Computed values

rVV10 gives the (11-20) surface of LiSrP [P63/mmc] (4.3 Å film) (remark: doubtful: it includes the strain energy of another functional's geometry) a surface energy γ of 0.83 J/m^2.
r2SCAN+rVV10 predicts that the point defect Mg_Nb in cubic NbO [Pm-3m, cubic] (1 in 12) has a density of states N(E) averaged over approximately EF ± 0.4 eV of 0.326 states/eV per atom.
r2SCAN+D3(BJ) predicts that the point defect Se_I (site 1 of 2) in triclinic I2O15S4 [P1, triclinic] (16.7% Se) (remark: doubtful: two programs disagree under rVV10) has a maximum local spin moment of 0.263 μB.
SOGGA gives the (1 0 0) tetragonal AuI2Rb3 surface [I4/mmm, tetragonal] (7.6 Å film) (remark: doubtful: it includes the strain energy of another functional's geometry) a surface energy γ of 0.18 J/m^2.
GGA-PBEsol predicts that the point defect V_Te^0 in tetragonal Ag2SiTe4Zn [I-42m, tetragonal] (32-atom cell, from the pure elements) has a formation energy of 1.92 eV.
r²SCAN gives the (10-10) surface of Y6GaAs2 [P-62m] (13.6 Å film) a mean nearest-neighbour (NN) spacing of 2.948 Å, a film thickness measured between the outermost atomic centers of 11.88 Å and a separation of the closest pair of atoms of 2.838 Å.
DFT-LDA gives the (1 0 0) monoclinic Au2PdZn6 surface [C2/m, monoclinic] (12.5 Å film) a vacuum work function of 4.27 eV.
rVV10 predicts that a 2D sheet of monoclinic BiGaSb2Se6 [Cm, monoclinic] (2 layers) has a mean nearest-neighbour (NN) spacing of 2.682 Å, a vertical distance between the top and bottom atoms of 17.18 Å and an avg. interlayer spacing of 9.850 Å.
vdW-DF-cx+U gives Y3CoAlS7 [P63] a maximum local spin moment of 2.360 μB.
HSE predicts that hexagonal Co3Ti7 [P63mc, hexagonal] has a density of states N(E) averaged over approximately EF ± 0.4 eV of 0.827 states/eV per atom.
GGA-PBEsol predicts that a neutral La vacancy in La2PdZn4Ga3 [P-4m2] (30-atom cell, from the pure elements) has a formation energy of 4.06 eV.
r²SCAN predicts that the point defect Sc_Fe^0 in tetragonal AuFeSc2 [P4/mmm, tetragonal] (32-atom cell) has an average outward breathing displacement of the defect's nearest neighbours of 0.155 Å and a displacement d_max of the most displaced host atom of 0.159 Å.
TASK gives the (11-20) hexagonal Pd3Pt surface [P-6m2, hexagonal] (8.2 Å film) a vacuum work function of 4.38 eV.
r²SCAN gives CaIrO3 [R-3] a density of states N(E) averaged over approximately EF ± 0.2 eV of 0.235 states/eV per atom, a spin polarization near EF of -68.10 % and a maximum local spin moment of 0.519 μB.
DFT-LDA gives a (001) film of Ta4Mo (about 8 Å thick ({100} on the underlying cubic axes), with Nb for the outermost Ta) a vacuum work function of 4.00 eV.
BEEF-vdW predicts that Mg4Ta3MnN8 [R-3m] has a density of states N(E) averaged over approximately EF ± 0.4 eV of 0.308 states/eV per atom, a spin polarization near EF of 24.29 % and a maximum local spin moment of 3.737 μB.
r²SCAN predicts that the point defect Ni_Hf^0 in trigonal Hf3NiSb2Zr3 [P31m, trigonal] (27-atom cell) has a displacement d_max of the most displaced host atom of 0.124 Å.
DFT-LDA gives NiAs-type SeTi [P63/mmc, hexagonal] a density of states N(E) averaged over approximately EF ± 0.4 eV of 0.723 states/eV per atom.
HISS gives the (100) surface of YCu4Zn2 [I4/mmm] (6.4 Å film) (remark: doubtful: it includes the strain energy of another functional's geometry) a surface energy γ of 1.39 J/m^2.
HSE predicts that the point defect Nb_V in tetragonal Si6VW2 [I4/mmm, tetragonal] (1 in 4) has a density of states N(E) averaged over approximately EF ± 0.4 eV of 0.193 states/eV per atom.
HSE gives the point defect S_Se in orthorhombic CsHg2InSe4 [I222, orthorhombic] (1 in 16) a theoretical largest spacing between adjacent energy levels near the Fermi level of 2.481 eV and a theoretical HOMO-LUMO gap of 2.481 eV.
r²SCAN gives a neutral N interstitial in Sc2TiZnN [P4/mmm] (30-atom cell) a density of states N(E) averaged over approximately EF ± 0.4 eV of 0.464 states/eV per atom.
HSE predicts that a slab cut parallel to the (110) plane of Fe5Si4W (about 8 Å thick (on the ordered crystal's own axes), with Co for the outermost Fe) has a theoretical E_gap of 0.00 eV.
r2SCAN+SOC predicts that tetragonal Al7AuSr2 [P4mm, tetragonal] has a density of states N(E) averaged over approximately EF ± 0.4 eV of 0.280 states/eV per atom.
mBEEF predicts that Sr3TaNbO8 [R3m] has an electron effective mass of 0.47 m0.
r²SCAN gives monoclinic BiGeScTe2Y3 [Pm, monoclinic] a bulk modulus B0 of 63 GPa.
HSE predicts that tetragonal Ag2CaMg4 [P42/mnm, tetragonal] has a density of states N(E) averaged over approximately EF ± 0.4 eV of 0.312 states/eV per atom.
PET-OMat-S (machine-learned potential) gives Na substituting for Al in Pt3Al [Pm-3m] (1 in 8) a substitution energy of 2.44 eV.
MVS gives the point defect V_Si^0 (next to 1 C) in rhombohedral C3Si4Sn [R3m, rhombohedral] (32-atom cell) a density of states N(E) averaged over approximately EF ± 0.4 eV of 0.122 states/eV per atom.
GGA-PBEsol gives rhombohedral CaIr2Rh6Sr3 [R3m, rhombohedral] an enthalpy of formation of -0.25 eV/atom.
r²SCAN gives the point defect V_Ba^0 (site 2 of 2) in trigonal Ba3BiO9Sn2 [P-3m1, trigonal] (30-atom cell) an average outward breathing displacement of the defect's nearest neighbours of 0.069 Å and a displacement d_max of the most displaced host atom of 0.154 Å.
r²SCAN gives MgCd3Zn2Te5S [Cm] an enthalpy of formation of -0.64 eV/atom.